DFT results

crystal & space group & case & theory & remark & result \\
\hline
Mn1 S14 Si2 Y6 & P3, #143 & at T = 600 K & r2SCAN meta-GGA & - & lattice thermal conductivity 1.1 W/(m K); isotopically pure lattice thermal conductivity 1.1 W/(m K); lattice thermal conductivity in 100 nm grains 0.96 W/(m K); lattice thermal diffusivity 0.58 mm²/s; isochoric heat capacity 1.93 MJ/(m³ K); heat capacity weighted anharmonic linewidth percent of frequency 4.5 \\
B7 Co3 I1 O13 & R3c, #161 & - & r²SCAN+U & - & mean phonon frequency (Co) 182 cm-1; mean phonon frequency (B) 860 cm-1; mean phonon frequency (O) 607 cm-1; mean phonon frequency (I) 94 cm-1 \\
Ca2InOsO6 & P21/c & at 300 K & r2SCAN meta-GGA & - & lattice thermal conductivity within one 100 nm grain (a) 3.7 W/(m K); lattice thermal conductivity within one 100 nm grain (b) 3.8 W/(m K); lattice thermal conductivity within one 100 nm grain (c) 3.7 W/(m K) \\
Ag1 Au2 O4 & I4$_1$/a, #88 & at T = 300 K & r2SCAN meta-GGA & - & lattice thermal conductivity (a) 15 W/(m K); lattice thermal conductivity (b) 15 W/(m K); lattice thermal conductivity (c) 16 W/(m K) \\
F3 La1 & P6$_3$cm, #185 & electrons & r²SCAN + SOC & The electrons are so heavy that they may hop rather than move in bands, which the calculation assumes & Seebeck coefficient at 600 K (doping 1e+18 per cm³) -896 μV/K; Seebeck coefficient at 600 K (doping 1e+19 per cm³) -697 μV/K; Seebeck coefficient at 600 K (doping 1e+20 per cm³) -499 μV/K; Seebeck coefficient at 600 K (doping 1e+21 per cm³) -300 μV/K \\
Ag1 Ga1 O4 Zn2 & I$\bar{4}$2m, #121 & electrons & HSE06 + SOC & - & Seebeck coefficient at 300 K (doping 1e+18 per cm³) -316 μV/K; Seebeck coefficient at 300 K (doping 1e+19 per cm³) -138 μV/K; Seebeck coefficient at 300 K (doping 1e+20 per cm³) -37 μV/K \\
β-BaP$_2$O$_6$ & - & - & r2SCAN meta-GGA & - & highest polar longitudinal frequency 1335 cm-1 \\
Mg2 O6 Sn1 Zr1 & R3, #146 & - & r2SCAN meta-GGA & - & strongest Raman line 452 cm-1; strongest Raman line percent of area 17; strongest Raman line efficiency 41 ×10⁻⁹ per cm per sr; total Raman efficiency 240 ×10⁻⁹ per cm per sr; mean electronic permittivity 3.84 \\
LaPdAg & Pnma & - & r2SCAN meta-GGA & - & electron phonon coupling lambda 0.29; three lowest branches share of lambda 15 %; superconducting temperature 0.00 K; superconducting temperature anisotropic 0.00 K; Sommerfeld coefficient with phonon enhancement 4.2 mJ/(K² mol of formula units); states of both spins at Fermi level 0.47 per eV per atom \\
scheelite-type BaMoO$_4$ & - & - & r2SCAN meta-GGA & - & band gap's slope at 300 K (by thermal expansion) 0.01 meV/K; band gap's zero point shift (by thermal expansion) -1 meV; band gap's shift at 300 K (by thermal expansion) 2 meV \\
clinopyroxene CaZnGe2O6 & C2/c & electrons & r²SCAN + SOC & - & Seebeck coefficient at 600 K (doping 1e+18 per cm³) -452 μV/K; Seebeck coefficient at 600 K (doping 1e+19 per cm³) -258 μV/K; Seebeck coefficient at 600 K (doping 1e+20 per cm³) -96 μV/K \\
Nb2Se & C2/m & at 300 K & r2SCAN meta-GGA & metallic, and in good metals electrons carry most of the heat; the lattice part leaves out scattering by electrons, so may be too high & electronic thermal conductivity by Wiedemann Franz at 300 K 6.7 W/(m K); lattice thermal conductivity (a) 4.9 W/(m K); lattice thermal conductivity (b) 11 W/(m K); lattice thermal conductivity (c) 5.0 W/(m K) \\
P2 Se6 Zn2 & R$\bar{3}$, #148 & - & r²SCAN and r²SCAN+rVV10 & - & static permittivity 15.7 \\
Na3SbS4 & I-43m & electrons & r²SCAN + SOC & - & highest power factor over relaxation time (with a coefficient of at least 100 microvolt per K, 300 K) 5.8 ×10¹⁰ W/(m K² s) \\
Lu2 O7 Ti2 & C2/m, #12 & - & r2SCAN meta-GGA & - & mean on site force constant (Lu) 254 N/m; mean on site force constant (Ti) 504 N/m; mean on site force constant (O) 217 N/m \\
Mg2 O3 Zn1 & Cmc2$_1$, #36 & electrons & HSE06 + SOC & - & highest power factor over relaxation time (300 K) 2.4 ×10¹⁰ W/(m K² s); highest power factor over relaxation time (600 K) 6.8 ×10¹⁰ W/(m K² s); highest power factor over relaxation time (900 K) 12 ×10¹⁰ W/(m K² s) \\
H1 K1 O10 P3 Sm1 & P$\bar{1}$, #2 & - & r2SCAN meta-GGA & - & isochoric specific heat at 298 K 0.563 J/(g K) \\
Ga2 Se2 Te2 Zn1 & P1, #1 & - & r2SCAN meta-GGA & - & powder d 56.8 pm/V; largest d with pump and harmonic polarised alike 98.3 pm/V; Miller ratio 0.163 pm/V \\
BaZr4(PO4)6 & R-3 & O 1s core level & HSE06 hybrid DFT & - & binding energy from the valence band top 527.45 eV \\
Ba1 O8 Pt1 V2 & P$\bar{3}$, #147 & at T = 600 K & r2SCAN meta-GGA & - & cubic forces at classical thermal displacements percent of harmonic 21; four phonon percent of heat carrying phonons scattering 22; tunnelling percent of conductivity 32 \\
La1 O4 P1 & Cmcm, #63 & - & r2SCAN meta-GGA & - & mean phonon frequency (La) 137 cm-1; mean phonon frequency (P) 643 cm-1; mean phonon frequency (O) 485 cm-1 \\
Ca4 Cl6 O1 & P6$_3$mc, #186 & at T = 300 K & r2SCAN meta-GGA & - & median free path (heat carriers) 10 nm; median speed (heat carriers) 2.4 km/s; median lifetime (heat carriers) 2.9 ps \\
Cr1 Na1 Se2 & R$\bar{3}$m, #166 & at T = 300 K & r2SCAN meta-GGA & - & cubic forces at classical thermal displacements percent of harmonic 19; four phonon percent of heat carrying phonons scattering 16; tunnelling percent of conductivity 2 \\
Cu1 Mg3 Pt2 Y3 & P$\bar{6}$2m, #189 & - & r2SCAN meta-GGA & - & superconducting gap 0.069 meV; London penetration depth 62 nm; coherence length 860 nm; Sommerfeld coefficient with phonon enhancement 22 mJ/(K² mol of formula units); states of both spins at Fermi level 0.72 per eV per atom; plasma energy 3.8 eV \\